DFT results

formula & system & theory & remark & result \\
\hline
Si(100)-(2×1), with one H on each dimer atom & one impact of a neutral 15 eV Ar atom, incident along the normal, on a line that passes 1.92 Å from Si 1.2 Å below the top and 0.14 Å from Si 2.5 Å below the top, slab at 0 K, depths below the host's highest atom, negative above it & r2SCAN molecular dynamics & one trajectory, not a mean & instantaneous penetration depth of the projectile at 48.3 fs 0.81 angstrom; instantaneous penetration depth of the projectile at 63.7 fs 1.15 angstrom; instantaneous penetration depth of the projectile at 147.3 fs 1.00 angstrom; instantaneous penetration depth of the projectile at 272.7 fs 0.23 angstrom; instantaneous penetration depth of the projectile at 389.3 fs -1.41 angstrom; instantaneous penetration depth of the projectile at 457.5 fs -2.64 angstrom \\
GaN(0001) at an Cl coverage of 3/4 relative to the outermost Ga atoms & one impact of a neutral 50 eV Ar atom, incident along the surface normal, path 1.65 Å from Cl at 1.8 Å above the top and 1.91 Å from Cl at 1.8 Å above the top, substrate at 0 K, depths relative to the highest host atom, positive downward & r2SCAN molecular dynamics & one trajectory, not a mean & instantaneous penetration depth of the projectile at 0.8 fs -5.07 angstrom; instantaneous penetration depth of the projectile at 5 fs -4.42 angstrom; instantaneous penetration depth of the projectile at 9.2 fs -3.77 angstrom; instantaneous penetration depth of the projectile at 13.5 fs -3.13 angstrom; instantaneous penetration depth of the projectile at 18 fs -2.48 angstrom; instantaneous penetration depth of the projectile at 22.9 fs -1.84 angstrom \\
clean Cu(111) surface & one impact of a neutral 25 eV Kr atom, θ = 0° from the surface normal, impact parameters b1 = 0.71 Å and b2 = 1.90 Å (both top-layer Cu), T_slab = 0 K, depth = 0 at the topmost host atom, negative above & r2SCAN molecular dynamics & one trajectory, not a mean & instantaneous penetration depth of the projectile at 1.3 fs -4.05 angstrom; instantaneous penetration depth of the projectile at 9.8 fs -3.40 angstrom; instantaneous penetration depth of the projectile at 18.4 fs -2.75 angstrom; instantaneous penetration depth of the projectile at 27.1 fs -2.10 angstrom; instantaneous penetration depth of the projectile at 36.3 fs -1.46 angstrom; instantaneous penetration depth of the projectile at 40.8 fs -1.22 angstrom \\
fluorinated m-HfO₂(1̄11) slab with F coverage of 18.3 nm⁻² & one impact of a neutral 25 eV Xe atom, normally incident, aimed 1.14 Å from F at height 1.0 Å and 1.30 Å from Hf at depth 0.5 Å, substrate temperature 0 K, depths relative to the highest substrate atom, negative above it & r2SCAN molecular dynamics & one trajectory, not a mean & instantaneous penetration depth of the projectile at 1.3 fs -4.40 angstrom; instantaneous penetration depth of the projectile at 11.6 fs -3.78 angstrom; instantaneous penetration depth of the projectile at 22.3 fs -3.13 angstrom; instantaneous penetration depth of the projectile at 33.1 fs -2.50 angstrom; instantaneous penetration depth of the projectile at 47.1 fs -1.79 angstrom; instantaneous penetration depth of the projectile at 63.2 fs -1.13 angstrom \\
(0001) surface of β-Si₃N₄ bearing 6.0 F and 6.0 NH per nm² & one impact of a neutral 25 eV Ar atom, normal incidence aimed 0.15 Å from H and 0.52 Å from N, these being 0.7 Å above and 0.2 Å below the top respectively, slab at 0 K, at F_max on the projectile & r2SCAN molecular dynamics & the slab is thin for this impact; one trajectory, not a mean & depth of the incident particle beneath the highest host atom (negative when above) -1.06 angstrom \\
Mo(110)-(2×1)-O, 0.5 ML O in threefold hollow sites & one impact of a neutral 50 eV Ar atom, incident at 55° from the normal, on a line that passes 1.28 Å from O 1.1 Å above the top and 1.56 Å from Mo at the top, slab at 0 K, depths below the host's highest atom, negative above it & r2SCAN molecular dynamics & one trajectory, not a mean & instantaneous penetration depth of the projectile at 0.8 fs -4.12 angstrom; instantaneous penetration depth of the projectile at 5 fs -3.74 angstrom; instantaneous penetration depth of the projectile at 9.2 fs -3.37 angstrom; instantaneous penetration depth of the projectile at 13.4 fs -3.00 angstrom; instantaneous penetration depth of the projectile at 17.7 fs -2.66 angstrom; instantaneous penetration depth of the projectile at 22.1 fs -2.38 angstrom \\